First-principles data

| Compound | System | Theory | Mean travel of the anions relative to the cations [Å] | Effective charge of an anion over its travel [e] |
|---|---|---|---|---|
| wurtzite GaN with Be on 25% of the cation sites and Sn on 25% of the cation sites | stress-free, one quasi-random Ga24Be12Sn12N48 cell, uniform polarization reversal through the layered hexagonal structure | r²SCAN+rVV10 | 1.254 | -2.96 |
| Sn-doped polar orthorhombic HfO2 (Pca2₁) with Sn on 6.25% of cation sites | (111) film at -2% biaxial strain, one quasi-random Hf30Sn2O64 cell, uniform polarization reversal through the tetragonal structure | r²SCAN+rVV10 | 0.590 | -1.95 |
| cation-codoped polar orthorhombic HfO2 containing Y (6.25% of cation sites) and Ta (6.25% of cation sites) | (001) film at -2% biaxial strain, one quasi-random Hf28Y2Ta2O64 cell, uniform polarization reversal with the polar and spacer layers swapping roles | r²SCAN+rVV10 | 0.597 | -2.02 |
| wurtzite GaN with In on 8.33% of the cation sites | (0001) film at +1% biaxial strain, one quasi-random Ga44In4N48 cell, uniform polarization reversal through the layered hexagonal structure | r²SCAN+rVV10 | 1.250 | -3.00 |
| polar orthorhombic (Pca21) Hf0.5Zr0.5O2 with Si on 3.12% of the cation sites and Ce on 3.12% of the cation sites | stress-free, one quasi-random Hf15Zr15SiCeO64 cell, uniform polarization reversal with oxygen crossing the cation planes, through Pbcm | r²SCAN+rVV10 | 0.744 | -2.04 |
| Er-doped polar orthorhombic HfO2 (Pca2₁) with Er on 6.25% of cation sites and charge-compensating vacancies on 1.56% of O sites | (111) film at 0% biaxial strain, one quasi-random Hf30Er2O63 cell, uniform polarization reversal with oxygen crossing the cation planes, through Pbcm | r²SCAN+rVV10 | 0.703 | -2.03 |
| wurtzite Al0.75Sc0.25N co-doped with Mg (4.17% of cation sites) and Si (4.17% of cation sites) | stress-free, one quasi-random Al32Sc12Si2Mg2N48 cell, uniform polarization reversal through the layered hexagonal structure | r²SCAN+rVV10 | 1.082 | -3.02 |
| Hf0.5Zr0.5O2 in the polar orthorhombic phase (space group Pca2_1, No. 29) with uncompensated V_O on 3.12% of O sites | (001) film at -2% biaxial strain, one quasi-random Hf16Zr16O62 cell, uniform polarization reversal with oxygen crossing the cation planes, through Pbcm | r²SCAN+rVV10 | 0.689 | -1.97 |
| wurtzite GaN co-doped with Zn (6.25% of cation sites) and W (2.08% of cation sites) | stress-free, one quasi-random Ga44Zn3WN48 cell, uniform polarization reversal through the layered hexagonal structure | r²SCAN+rVV10 | 1.273 | -2.98 |
| wurtzite ZnO with Ca on 8.33% of the cation sites | (0001) film at -2% biaxial strain, one quasi-random Zn44Ca4O48 cell, uniform polarization reversal through the layered hexagonal structure | r²SCAN+rVV10 | 1.366 | -1.95 |
| wurtzite-type ZnS with calcium substituted on 4.17% of the cation sites | stress-free, one quasi-random Zn46Ca2S48 cell, uniform polarization reversal through the layered hexagonal structure | r²SCAN+rVV10 | 1.565 | -1.98 |